{"formula": "Sr2Sb2O2S3", "sg": "C2/m", "case": "neutral Sb interstitial, 27-atom cell, from the pure elements", "xc": "SevenNet-0 (machine-learned potential)", "defect formation enthalpy ΔHf [eV]": 1.80}
{"formula": "Hf₃Se", "sg": "No. 63", "xc": "PET-OMat-S (machine-learned potential)", "Voigt–Reuss–Hill shear modulus [GPa]": 41.99, "Young's modulus (Voigt–Reuss–Hill average) [GPa]": 112.7, "Poisson's ratio (Voigt–Reuss–Hill average)": 0.342, "polycrystalline longitudinal elastic wave velocity vl [km/s]": 3.727, "vt (polycrystal) [km/s]": 1.825, "elastic Debye temperature θD [K]": 223.9}